Calculated properties

CrZr2N3 (No. 139) by PBE => D(E) averaged from about 0.2 eV below to about 0.2 eV above E_F 0.330 states/eV per atom, spin polarisation of the electronic states near the Fermi level 2.90 %, maximum spin magnetic moment on a single atom 2.726 Bohr magnetons, direction-averaged ω_p 5.978 eV, Drude ħω_p (ab-plane component) 6.825 eV, Drude plasma frequency for light polarized along c 3.749 eV
Ta2Nb4C3 (No. 8) by WC => D(E) averaged from about 0.2 eV below to about 0.2 eV above E_F 0.323 states/eV per atom
Sn2C3Si3 (No. 160) by PBE => D(E) averaged from about 0.2 eV below to about 0.2 eV above E_F 0.202 states/eV per atom
ScTaSb2Cl2 (No. 10), using the ScTaBi2Cl2 cell parameters by PBE+D3(BJ) => D(E) averaged from about 0.2 eV below to about 0.2 eV above E_F 0.413 states/eV per atom
1T-PtSe2 (P-3m1), at 2 GPa by LDA => D(E) averaged from about 0.2 eV below to about 0.2 eV above E_F 0.255 states/eV per atom
CoNiCu (No. 8), -2% axial strain in the [010] direction by PBEsol => D(E) averaged from about 0.2 eV below to about 0.2 eV above E_F 1.087 states/eV per atom, spin polarisation of the electronic states near the Fermi level -68.98 %, maximum spin magnetic moment on a single atom 1.628 Bohr magnetons, strain energy 3.403 meV atom⁻¹, uniaxial normal stress (compression negative) -5.362 GPa
Ge2ScSbTe5 (R3m) by rev-vdW-DF2 (remark: doubtful) => D(E) averaged from about 0.2 eV below to about 0.2 eV above E_F 0.149 states/eV per atom
MnCoNi2 (No. 47), +1.5% axial strain in the [010] direction by BLYP => D(E) averaged from about 0.2 eV below to about 0.2 eV above E_F 0.949 states/eV per atom, average Fermi velocity 2.679 10⁵ m/s, spin polarisation of the electronic states near the Fermi level -20.95 %, maximum spin magnetic moment on a single atom 3.167 Bohr magnetons
LiBiNb2O6 (P4/mmm) by revPBE => D(E) averaged from about 0.2 eV below to about 0.2 eV above E_F 0.408 states/eV per atom
YFe2 (No. 227), using the ZrFe2 cell parameters by PBEsol => D(E) averaged from about 0.2 eV below to about 0.2 eV above E_F 0.771 states/eV per atom, spin polarisation of the electronic states near the Fermi level 1.21 %, maximum spin magnetic moment on a single atom 1.491 Bohr magnetons [measured: unstrained YFe2 (cubic, Fd-3m): ordered moment 1.77 μB (for Fe, from net magnetization and neutron Y moment)]
KBiRu2O6 (No. 123) by r2SCAN => D(E) averaged from about 0.2 eV below to about 0.2 eV above E_F 0.438 states/eV per atom
HfPtSe3Te (No. 156), +2% equibiaxial strain in (0001) by optB88-vdW => D(E) averaged from about 0.2 eV below to about 0.2 eV above E_F 0.148 states/eV per atom, strain energy 8.372 meV atom⁻¹, average in-plane normal stress (+ tensile, − compressive) 2.550 GPa
LiPdGa2 (Fm-3m), +2.4% biaxial strain in the (001) plane by AM05 => D(E) averaged from about 0.2 eV below to about 0.2 eV above E_F 0.243 states/eV per atom, average Fermi velocity 10.29 10⁵ m/s, strain energy 3.144 meV atom⁻¹, average in-plane normal stress (+ tensile, − compressive) 1.346 GPa
Bi2RuFeO6 (No. 146) by r2SCAN (remark: not the ground state) => D(E) averaged from about 0.2 eV below to about 0.2 eV above E_F 0.597 states/eV per atom, spin polarisation of the electronic states near the Fermi level 2.35 %, maximum spin magnetic moment on a single atom 3.925 Bohr magnetons
TaCuIrCo (No. 47) by revPBE (remark: doubtful) => D(E) averaged from about 0.2 eV below to about 0.2 eV above E_F 0.213 states/eV per atom
Si5C (No. 119) by r2SCAN => D(E) averaged from about 0.2 eV below to about 0.2 eV above E_F 0.033 states/eV per atom
In3NSb2 (P3m1), on the lattice of In3NAs2 by rSCAN => D(E) averaged from about 0.2 eV below to about 0.2 eV above E_F 0.172 states/eV per atom
WZrSiGe (No. 25) by r2SCAN => D(E) averaged from about 0.2 eV below to about 0.2 eV above E_F 0.475 states/eV per atom
ZnCo3C (Pm-3m) by PBEsol => D(E) averaged from about 0.2 eV below to about 0.2 eV above E_F 0.822 states/eV per atom, spin polarisation of the electronic states near the Fermi level -54.38 %, maximum spin magnetic moment on a single atom 0.363 Bohr magnetons
YScGe (No. 139) by r2SCAN => D(E) averaged from about 0.2 eV below to about 0.2 eV above E_F 1.083 states/eV per atom
ScPd3 (Pm-3m), on the lattice of LaPd3 by PBEsol+SOC => D(E) averaged from about 0.2 eV below to about 0.2 eV above E_F 0.645 states/eV per atom, average Fermi velocity 3.639 10⁵ m/s
Co3RhAl4 (Im-3m), -1.5% biaxial strain in the (110) plane by PBE => D(E) averaged from about 0.2 eV below to about 0.2 eV above E_F 0.397 states/eV per atom, average in-plane normal stress (+ tensile, − compressive) -6.257 GPa
WVN2 (P63/mmc), +3.6% uniaxial strain along [11-20], other dimensions held by LAK => D(E) averaged from about 0.2 eV below to about 0.2 eV above E_F 0.277 states/eV per atom
D022 TiAl3, -0.8% axial strain in the [110] direction by LDA => D(E) averaged from about 0.2 eV below to about 0.2 eV above E_F 0.418 states/eV per atom, average Fermi velocity 4.703 10⁵ m/s, strain energy 0.846 meV atom⁻¹, uniaxial normal stress (compression negative) -2.334 GPa